Calculated properties

According to r²SCAN, Cr2CoB2 (space group P4/mbm, tetragonal) has a formation energy of -0.31 eV/atom.